Formula & Space group & Case & Functional & Remark & Result \\
\hline
Ta$_{2}$WS$_{6}$ & #8 & -2% (001) biaxial strain & DFT (LDA) & - & DOS within ~0.2 eV of E$_{F}$ 0.549 states/eV per atom \\
B11 TiAu & - & - & DFT (r2SCAN) & - & DOS within ~0.2 eV of E$_{F}$ 0.503 states/eV per atom \\
HfNbN2 & P-6m2 & +2% uniaxial strain along [11-20] & DFT-PBE & - & DOS within ~0.2 eV of E$_{F}$ 0.372 states/eV per atom; average Fermi velocity 4.444 10⁵ m/s; strain energy per atom 5.743 meV per atom; uniaxial stress (tension positive) 8.426 GPa \\
ReSeTe & - & sheet & DFT-PBEsol & - & DOS within ~0.2 eV of E$_{F}$ 1.168 states/eV per atom \\
L11 NiCu & - & - & DFT (LDA) & doubtful & DOS within ~0.2 eV of E$_{F}$ 0.801 states/eV per atom \\
Sn$_{2}$GeSi & #25 & +3% (001) biaxial strain & DFT (LDA) & doubtful & DOS within ~0.2 eV of E$_{F}$ 0.088 states/eV per atom \\
Pt$_{5}$PdGe$_{2}$Si & #38 & - & DFT (LDA) & - & DOS within ~0.2 eV of E$_{F}$ 0.231 states/eV per atom \\
CoCuAl$_{4}$ & #97 & - & DFT (LDA) & doubtful & DOS within ~0.2 eV of E$_{F}$ 0.419 states/eV per atom \\
Ni2In-type Mn$_{2}$Sn & - & uniaxial strain ε = -0.5% along [1$\bar{1}$00] & DFT-PBE & - & DOS within ~0.2 eV of E$_{F}$ 0.627 states/eV per atom; DOS spin polarization near E$_{F}$ -5.57 %; maximum local spin moment 3.023 μ_B; strain energy per atom 0.158 meV per atom; uniaxial stress (tension positive) -0.659 GPa \\
L12 LaPd3 & Pm-3m & - & LDA+SOC & doubtful & DOS within ~0.2 eV of E$_{F}$ 0.241 states/eV per atom \\
K$_{2}$Br$_{3}$ & #167 & under 4 GPa pressure & DFT (r2SCAN) & doubtful & DOS within ~0.2 eV of E$_{F}$ 0.569 states/eV per atom \\
CoAuNi$_{2}$Si$_{4}$ & #6 & -3% (001) biaxial strain & DFT (LDA) & - & DOS within ~0.2 eV of E$_{F}$ 0.334 states/eV per atom \\
Fe$_{2}$Mn & #139 & -4.5% strain along the [110] axis, no transverse cell relaxation & LAK & doubtful: it relaxed to a cell whose proportions differ from the given one's by over 8% & DOS within ~0.2 eV of E$_{F}$ 0.730 states/eV per atom; average Fermi velocity 4.221 10⁵ m/s; DOS spin polarization near E$_{F}$ -64.26 %; maximum local spin moment 3.667 μ_B; strain energy per atom 14.57 meV per atom; uniaxial stress (tension positive) -7.177 GPa \\
TaWSe$_{3}$Te & #156 & uniaxial strain ε = +2% along [1$\bar{1}$00] & DFT (LDA) & - & DOS within ~0.2 eV of E$_{F}$ 0.574 states/eV per atom \\
Na$_{2}$Mg$_{5}$Sn$_{3}$ & #139 & - & DFT-PBEsol & - & DOS within ~0.2 eV of E$_{F}$ 0.328 states/eV per atom \\
In4PSb3 & P3m1 & - & vdW-DF2 & - & DOS within ~0.2 eV of E$_{F}$ 0.092 states/eV per atom \\